NbWGe2Si2 [C2/m] by PBEsol+DMFT -> largest lasting moment of a d shell in the paramagnet 0.046 μB, largest instantaneous moment of a d shell 1.719 μB, mass enhancement of the quasiparticles 1.048
intermetallic Co2Pt4AuCu [No. 99] by PBEsol+DMFT -> largest lasting moment of a d shell in the paramagnet 1.458 μB, largest instantaneous moment of a d shell 1.845 μB, mass enhancement of the quasiparticles 2.775
BaNdMn2O5 [P4/mmm] by PBEsol+DMFT -> largest lasting moment of a d shell in the paramagnet 4.190 μB, largest instantaneous moment of a d shell 4.286 μB
intermetallic Sc3CoPt2 [No. 123], at 8 GPa by PBEsol+DMFT -> largest lasting moment of a d shell in the paramagnet 0.409 μB, largest instantaneous moment of a d shell 1.481 μB, mass enhancement of the quasiparticles 1.388